Compound, Space group, System, Functional, Result
Rb2OsCl5F, I4mm, -, r²SCAN+rVV10, effective mass of electrons in the (001) plane 27 mₑ; electron mass parallel to the c-axis 45 mₑ
SrSc2Ni9, R-3m, -, r2SCAN, (ρλ)_max (worst transport axis) 20.3 ×10⁻¹⁶ Ω m²; current spin polarization 4 %
Sc2MnFeGe2C, Cm, -, r2SCAN, G 67.1 GPa; Young's modulus E 168 GPa; Poisson coefficient 0.25; mass density 5.70 g/cm^3; B 110 GPa; elastic anisotropy (universal index) 0.45
La2RhSn8, P4/mmm, 119Sn Mössbauer spectrum, r2SCAN, average isomer shift relative to CaSnO3 or SnO2 2.37 mm/s
Ba4SbBr3, P2/c, -, r²SCAN+rVV10, cell volume per atom 38 Å3/atom
CsTl2CeBr6, P21/c, -, r²SCAN+U, enthalpy of formation -1.7 eV atom⁻¹
Li5CoH8, Cmmm, -, r2SCAN, nearest-neighbour Co–H distance 1.53 Å; nearest-neighbour Li–H distance 1.95 Å
MgAu6Zn, P4/mmm, -, r2SCAN, enthalpy of formation -0.3 eV atom⁻¹
rock-salt TaC, Fm-3m, -, r2SCAN, average partial charge on tantalum by Bader partitioning 2.01 e; average partial charge on carbon by Bader partitioning -2.01 e
MgAgAu4, C2/m, -, r2SCAN, imaginary part of the interband dielectric function at 3 eV 6.4; imaginary part of the interband dielectric function at 5 eV 4.4
Ni2AuIn, I-4m2, -, r2SCAN, real part of the dielectric function at 633 nm -5.1; absorptive part ε_2 of the complex permittivity for 633 nm light 14
BiCoPtO6, P-31c, -, r²SCAN+U, spectral position of the reflectivity minimum 600 nm; reflectance at the dip minimum 14 %